Computed values

Q: What does PBEsol+D3(BJ) give for SrGa$_2$P$_2$ (R$\bar{3}$m)?
A: The C$_{44}$ is 47.80 GPa, the Poisson's ratio ν$_H$ in the Hill approximation is 0.227, the longitudinal wave speed c$_L$ in a polycrystal is 5.439 km s⁻¹, the transverse elastic wave velocity in the polycrystal is 3.234 km s⁻¹ and the Debye temperature from elastic wave velocities is 383.7 K.

Task: estimate the LAK result for VMo$_2$P$_3$ (R32).
Answer: theoretical band gap 0.00 eV